MoS2, sheet, -1% uniaxial strain along a shortest lattice vector | GFN1-xTB (tight binding) | lowest zone-centre optic mode frequency (negative when imaginary): 241.8 1/cm
cubic AlN in F$\bar{4}$3m, +1.6% biaxial strain in the (001) plane, other dimensions held | DFT-PBE | lowest zone-centre optic mode frequency (negative when imaginary): 602.4 1/cm | ε$_{∞}$ (isotropic average): 4.728 [expt.: unstrained AlN (zinc blende, F-43m): electronic permittivity = 4.2]
cubic Sc$_{3}$InN$_{4}$ in Pm$\bar{3}$m, on the lattice of Sc3TiN4 | DFT (r2SCAN) | lowest zone-centre optic mode frequency (negative when imaginary): 174.5 1/cm
rhombohedral SiGe in R$\bar{3}$m, +3% uniaxial strain along [11-20] | DFT-PBE | lowest zone-centre optic mode frequency (negative when imaginary): 82.06 1/cm
WP in P-6m2 | DFT-PBEsol | lowest zone-centre optic mode frequency (negative when imaginary): 403.9 1/cm
rhombohedral Ge$_{7}$Si$_{3}$ in R3m | Tersoff (force field) | lowest zone-centre optic mode frequency (negative when imaginary): 65.60 1/cm
rutile RuO$_{2}$, -1% uniaxial strain along [001] | GFN1-xTB (tight binding) | lowest zone-centre optic mode frequency (negative when imaginary): 163.5 1/cm
InBiF4 in Cmmm | DFT-PBEsol | lowest zone-centre optic mode frequency (negative when imaginary): -63.61 1/cm
V2N in I41/amd | PET-MAD-S 1.6 (machine-learned potential) | lowest zone-centre optic mode frequency (negative when imaginary): 181.4 1/cm
trigonal InGaN$_{2}$ in P3m1, at 4 GPa | GFN1-xTB (tight binding) | lowest zone-centre optic mode frequency (negative when imaginary): 76.28 1/cm
wurtzite AlAs | MACE-MPA-0 (machine-learned potential) | lowest zone-centre optic mode frequency (negative when imaginary): 86.01 1/cm
GaN, atomically thin sheet | PBE+D3(BJ) | lowest zone-centre optic mode frequency (negative when imaginary): 250.9 1/cm
rhombohedral Ge$_{3}$Si in R3m, +1.2% biaxial strain in the (11-20) plane | SevenNet-0 (machine-learned potential) | lowest zone-centre optic mode frequency (negative when imaginary): 73.25 1/cm
Ca2ZrSnO6 in P4/mmm | DFT (LDA) | lowest zone-centre optic mode frequency (negative when imaginary): -234.3 1/cm | ε$_{∞}$ (isotropic average): 4.330
trigonal InGaSb$_{2}$ in P3m1 | PET-MAD-S 1.6 (machine-learned potential) | lowest zone-centre optic mode frequency (negative when imaginary): 41.23 1/cm
YSi2NbO8 in I-4m2 | MACE-MPA-0 (machine-learned potential) | lowest zone-centre optic mode frequency (negative when imaginary): 127.4 1/cm
Hf2TaTiO8 in P-4m2 | MACE-MPA-0 (machine-learned potential) | lowest zone-centre optic mode frequency (negative when imaginary): -130.0 1/cm
monoclinic CsH$_{2}$PO$_{4}$ in P2$_{1}$ | DFT-PBE | lowest zone-centre optic mode frequency (negative when imaginary): 16.18 1/cm | ε$_{∞}$ (isotropic average): 2.328 | isotropically averaged refractive index n(λ → ∞): 1.526 [expt.: CsH2PO4 (P21/m): refractive index = 1.508 (at 589 nm, least principal value, optical microscopy)]
monoclinic Bi$_{2}$FeAlO$_{6}$ in C2/m | MACE-MPA-0 (machine-learned potential) | lowest zone-centre optic mode frequency (negative when imaginary): -182.6 1/cm
Sr2ZrNbO6 in P4/mmm | SevenNet-l3i5 (machine-learned potential) | lowest zone-centre optic mode frequency (negative when imaginary): -36.17 1/cm
orthorhombic CsGeI$_{2}$Br in Pmmm, +2% biaxial strain in the (001) plane | DFT-PBE | lowest zone-centre optic mode frequency (negative when imaginary): -117.0 1/cm
orthorhombic CoFe$_{2}$Ni in Cmmm | EAM (force field) | lowest zone-centre optic mode frequency (negative when imaginary): 85.95 1/cm
1T-HfS$_{2}$ in P$\bar{3}$m1, +1% biaxial strain in the (0001) plane, other dimensions held | PBE+D3(BJ) | lowest zone-centre optic mode frequency (negative when imaginary): 154.0 1/cm
hexagonal RbBiTe$_{2}$ in P6$_{3}$/mmc | MACE-MPA-0 (machine-learned potential) | lowest zone-centre optic mode frequency (negative when imaginary): 18.55 1/cm